| crystal | system | method | remark | result |
|---|---|---|---|---|
| bare WC(0001), ending in W | ordered monolayer of the phosphonic acid C6H7O3P (R-PO(OH)2 → RPO3H* + ½ H2, R = phenyl), 3.42 molecules per square nanometre, with 1 in the computational cell | rev-vdW-DF2 | - | ⟨N$_{bonds}$⟩ (molecule–surface) 3 per molecule; average O(molecule)–W(surface) bond distance 2.25 angstrom |
| Cu(100) (clean surface) | ordered monolayer of the alkyne C8H6 (R-C≡CH → RCC* + ½ H2, R = phenyl), 3.94 molecules per square nanometre, with 2 in the computational cell | rev-vdW-DF2 | - | ⟨N$_{bonds}$⟩ (molecule–surface) 6 per molecule; average C(molecule)–Cu(surface) bond distance 2.13 angstrom |
| 4H-SiC(0001) surface with 1 ML OH (one per outermost Si atom) | ordered monolayer of the aminosilane C11H19NSi (O-H* + R-SiMe2(NMe2) → O-SiMe2R* + HNMe2, R = benzyl), 3.05 molecules per square nanometre, with 2 in the computational cell | rev-vdW-DF2 | on the hexagonally stacked one of this polytype's two terraces | ⟨N$_{bonds}$⟩ (molecule–surface) 1 per molecule; average Si(molecule)–O(surface) bond distance 1.68 angstrom |
| hydroxylated rutile SnO2(110), with 4.7 terminal OH and 4.7 bridging OH per nm² | ordered monolayer of the aminosilane C10H17NSi (O-H* + R-SiMe2(NMe2) → O-SiMe2R* + HNMe2, R = phenyl), 3.11 molecules per square nanometre, with 2 in the computational cell | rev-vdW-DF2 | sensitive to the slab's thickness | ⟨N$_{bonds}$⟩ (molecule–surface) 1 per molecule; average Si(molecule)–O(surface) bond distance 1.71 angstrom |
| pristine (0001) surface of hexagonal La$_{2}$O$_{3}$ | ordered monolayer of C6H6O (R-OH → RO* + H*, R = phenyl, H* on a surface anion), 2.99 molecules per square nanometre, with 2 in the computational cell | rev-vdW-DF2 | includes a rearrangement of the surface | ⟨N$_{bonds}$⟩ (molecule–surface) 5 per molecule; average O(molecule)–La(surface) bond distance 2.71 angstrom; average C(molecule)–La(surface) bond distance 3.21 angstrom |
| pristine NiAl(110) | ordered monolayer of the phosphonic acid C6H7O3P (R-PO(OH)2 → RPO3H* + ½ H2, R = phenyl), 3.46 molecules per square nanometre, with 2 in the computational cell | rev-vdW-DF2 | - | ⟨N$_{bonds}$⟩ (molecule–surface) 2 per molecule; average O(molecule)–Al(surface) bond distance 1.90 angstrom |
| Ni(111) (clean surface) | ordered monolayer of the carboxylic acid C7HF5O2 (R-COOH → RCOO* + ½ H2, R = pentafluorophenyl), 3.85 molecules per square nanometre, with 2 in the computational cell | rev-vdW-DF2 | - | ⟨N$_{bonds}$⟩ (molecule–surface) 2 per molecule; average O(molecule)–Ni(surface) bond distance 1.93 angstrom |
| Ag(111) (clean surface) | ordered monolayer of the alkyne C8H6 (R-C≡CH → RCC* + ½ H2, R = phenyl), 3.97 molecules per square nanometre, with 2 in the computational cell | rev-vdW-DF2 | - | ⟨N$_{bonds}$⟩ (molecule–surface) 3 per molecule; average C(molecule)–Ag(surface) bond distance 2.29 angstrom |
| clean monoclinic HfO$_{2}$(001) | ordered monolayer of the carboxylic acid C7HF5O2 (R-COOH → RCOO* + H*, R = pentafluorophenyl, H* on a surface anion), 3.79 molecules per square nanometre, with 2 in the computational cell | rev-vdW-DF2 | includes a rearrangement of the surface | ⟨N$_{bonds}$⟩ (molecule–surface) 3 per molecule; average O(molecule)–Hf(surface) bond distance 2.35 angstrom |
| Ta(110) (clean surface) | ordered monolayer of the phosphonic acid C12H11O3P (R-PO(OH)2 → RPO3H* + ½ H2, R = biphenyl-4-yl), 3.72 molecules per square nanometre, with 2 in the computational cell | rev-vdW-DF2 | - | ⟨N$_{bonds}$⟩ (molecule–surface) 2.5 per molecule; average O(molecule)–Ta(surface) bond distance 2.19 angstrom |
| pristine GaN(10-10) | ordered monolayer of the phosphonic acid C7H9O3P (R-PO(OH)2 → RPO3H* + H*, R = benzyl, H* on a surface anion), 4.06 molecules per square nanometre, with 2 in the computational cell | rev-vdW-DF2 | protons moved, so the layer isn't quite the equation's product | ⟨N$_{bonds}$⟩ (molecule–surface) 1.5 per molecule; average O(molecule)–Ga(surface) bond distance 1.86 angstrom |